Calculated properties

| Formula | Symmetry | Case | Method | Remark | Bulk modulus B [GPa] | experiment |
|---|---|---|---|---|---|---|
| UCu2Si2 | P4/nmm | - | PET-OMat-S (machine-learned potential) | - | 120 | - |
| Ga2O3 (gallium sesquioxide) | P6_3/mmc | - | HSE06 | - | 217 | Ga2O3 (β, C2/m): bulk modulus = 202 GPa |
| Cu2RhCo4Ni | P4/mmm | - | PBEsol | - | 217 | - |
| VNbTaO6 | P4_2nm | - | SevenNet-l3i5 (machine-learned potential) | not the ground state | 191 | - |
| CaCoC | P4/nmm | - | PET-OMat-S (machine-learned potential) | - | 69 | - |
| Ti3Co4Pt | R-3m | - | PBEsol | - | 219 | - |
| MnFe3S4 | P-42m | - | SevenNet-0 (machine-learned potential) | - | 42 | - |
| Hf2SnGeO8 | Cmmm | - | SG4 | - | 216 | - |
| NbAu7 | Fm-3m | - | PBEsol | doubtful: the cells may be in different spin or electronic states, so their differences needn't come from the stated change | 178 | - |
| HfCu4Cd | F-43m | - | HSE06 | - | 128 | - |
| ScMoFe | Imma | - | SevenNet-0 (machine-learned potential) | - | 115 | - |
| EuMgSb | I4/mmm | - | MACE-MPA-0 (machine-learned potential) | - | 42 | - |
| In4Al2Sb3As3 | P-4m2 | on the lattice of In4Ga2Sb3As3 | PET-MAD-S 1.6 (machine-learned potential) | - | 52 | - |
| ZrIrCuIn | F-43m | - | PET-OMat-S (machine-learned potential) | - | 147 | - |
| GaSCl | R3m | - | rev-vdW-DF2 | - | 28 | - |
| CaCoGe | P4/nmm | at 6 GPa | HISS | - | 101 | - |
| TiAl8 | I4/mmm | - | PBEsol | - | 93 | - |
| CaCrF6 | R-3 | - | r2SCAN | - | 12 | - |
| AsAt3 | R-3 | - | PET-MAD-S 1.6+D3(BJ) (machine-learned potential) | - | 10 | - |
| Hf3Nb4N7 | C2/m | - | MACE-MPA-0 (machine-learned potential) | - | 297 | - |
| Fe2Mn2Pd3 | R3m | - | MACE-MPA-0 (machine-learned potential) | not the ground state | 111 | - |
| Na2LaYSe4 | P2/m | - | PET-MAD-S 1.6 (machine-learned potential) | - | 37 | - |
| Ba2LaAu | Pmmn | - | PET-OMat-S (machine-learned potential) | - | 16 | - |
| Lu2SbO2 | I4/mmm | - | SevenNet-0 (machine-learned potential) | - | 66 | - |
| Al5SeS4 | Immm | on the lattice of Sc5SeS4 | r2SCAN | - | 63 | - |
| CuMgSe2 | Cmc2_1 | - | PET-OMat-S (machine-learned potential) | - | 52 | - |
| Ca3MgGe4O12 | Pm | - | rigid-ion Morse (force field) | - | 215 | - |
| NbIr3 | Pm-3m | - | PBEsol+D3(BJ) | - | 369 | - |
| HgSnSTe | P2/m | - | PET-OMAD-S (machine-learned potential) | - | 54 | - |
| Ni3Cu3Ga2 | Pmmm | - | r2SCAN | - | 178 | - |
| HfZrO4 (hafnium zirconate) | Cmmm | - | PBEsol | - | 220 | - |
| Heusler TiRu2Al | Fm-3m | - | SOGGA | - | 233 | - |